DFT results

PBEsol on HSE06 geometries run on zircon-type HfSiO4, complex of an aluminum-on-silicon substitution and an aluminum-on-silicon substitution, charge -1, spin 1/2, about Cs symmetry, nucleus: O with 1 Si at 1.63 Å and 2 Hf at 2.11 to 2.30 Å, 2.79 Å from the atom with the most spin, mean of 2 alike (remark: this charge is never the stable one) finished: isotropic hyperfine parameter a for ¹⁷O = -2.34 MHz, anisotropic ¹⁷O hyperfine coupling constant b (A∥ = a + 2b) = -5.82 MHz, ¹⁷O CQ = 2.34 MHz, N↑ − N↓ in the atom's Voronoi cell = 0.035 electrons
hybrid DFT (HSE06) run on alpha-Al2O3, complex of a magnesium-on-aluminum substitution and a carbon-on-aluminum substitution, charge -1, spin 1/2, about C1 symmetry, nucleus: O with 1 C at 1.37 Å, 1 Mg at 2.01 Å and 2 Al at 2.08 to 2.12 Å, 1.37 Å from the atom with the most spin finished: isotropic hyperfine parameter a for ¹⁷O = -25.3 MHz, anisotropic ¹⁷O hyperfine coupling constant b (A∥ = a + 2b) = -12.4 MHz, ¹⁷O CQ = -9.48 MHz, asymmetry parameter η = 0.21, N↑ − N↓ in the atom's Voronoi cell = 0.063 electrons, s-projected spin magnetization within the atom's PAW sphere = 0.003 electrons
DD-PBE0 on HSE06 geometries run on rutile (TiO2), osmium-on-titanium substitution, charge +1, spin 3/2, about D2h symmetry, nucleus: O with 1 Os at 1.94 Å and 2 Ti at 2.00 to 2.01 Å, 1.94 Å from the atom with the most spin, mean of 4 alike finished: isotropic hyperfine parameter a for ¹⁷O = -1.89 MHz, anisotropic ¹⁷O hyperfine coupling constant b (A∥ = a + 2b) = 4.16 MHz, ¹⁷O CQ = -3.31 MHz, N↑ − N↓ in the atom's Voronoi cell = 0.152 electrons
r2SCAN on HSE06 geometries run on low quartz (SiO2), complex of interstitial sodium and an aluminum-on-silicon substitution, charge +1, spin 1/2, about C1 symmetry, nucleus: O with 1 Si at 1.61 Å and 1 Al at 1.72 Å, 2.52 Å from the atom with the most spin (remark: HSE06, which gave the structure, may spread the hole too far; in a test radical the isotropic part was over 25% off the all-electron value) finished: isotropic hyperfine parameter a for ¹⁷O = -30.9 MHz, anisotropic ¹⁷O hyperfine coupling constant b (A∥ = a + 2b) = -43.0 MHz